Simulation summary

## Ge(111), with one H on each top Ge atom, after replacing 2.4 H per nm² by Br, 1.25 nm² cell
r²SCAN+rVV10 results
remark: from a provisional projection
average back-bond ICOHP to Ge before surface modification (bonds that stay intact, surface Ge that receives 1 added Br): -5.29 eV
final-state average ICOHP of the unbroken back bonds to Ge of surface Ge atoms having 1 added Br neighbours: -5.27 eV